Computed values

Task: estimate the HSE06 on r2SCAN geometries result for an O atom (bonded to 2 Ga and 2 Zn; 3.50 Å from the defect) at an O vacancy (charge +2; the missing O was bonded to 1 In, 2 Ga and 1 Zn; nearest metals Ga at 2.2 Å, Ga at 2.2 Å, In at 2.3 Å, Zn at 2.7 Å and In at 3.3 Å) in amorphous InGaZnO4 (remark: such values missed their lab check; a learned potential made the glass).
Answer: quadrupole coupling C_Q of ¹⁷O 3.60 MHz